- monoclinic InScPb2Br8 (P2/m): r2SCAN+rVV10 calculated direct band gap with SOC 1.53 eV
- tetragonal RhNiYGe2 (I-4m2): DFT-HSE06 largest sphere-integrated Ni moment magnitude 0.70 μ_B, largest sphere-integrated Rh moment magnitude 0.24 μ_B
- triclinic Mn8Sr13O30 (P-1): r2SCAN+U magnetic moment per atom 0.00 Bohr magnetons per atom
- orthorhombic Ir2Rh3Sr2B4 (Fmmm): DFT-r2SCAN worst-axis ρ_0λ 23.5 ×10⁻¹⁶ Ω m²
- hexagonal W2Rb3Cl9 (P63/mmc): r2SCAN+U+rVV10 average QTAIM atomic volume of Rb 27.6 Å³, average QTAIM atomic volume of W 14.3 Å³, average QTAIM atomic volume of Cl 29.6 Å³
- orthorhombic Zn2CuSrF8 (Cmmm): r2SCAN+U mean Bader charge on strontium atoms 1.72 e, mean Bader charge on copper atoms 1.46 e, mean Bader charge on zinc atoms 1.52 e, mean Bader charge on fluorine atoms -0.78 e
- tetragonal NiMgY2 (P4/mmm): DFT-r2SCAN (remark: metallic, and in good metals electrons carry most of the heat) Pugh's ratio B/G 2.09, longitudinal sound velocity v_L 4.45 km/s, shear sound velocity 2.40 km/s, Debye velocity 2.68 km/s, Θ_D 279 K, glass limit of κ_lat 0.63 W/m·K
- cubic potassium metaantimonate (Fd-3m): DFT-r2SCAN density of states effective mass for electrons 0.29 mₑ, N_c at room temperature 3.9e+18 cm⁻³, energy separation between the two lowest conduction bands 2.46 eV, effective mass of holes 3.4 mₑ, m_h* (DOS) 12 mₑ, valence band effective density of states N_v at room temperature 1.1e+21 cm⁻³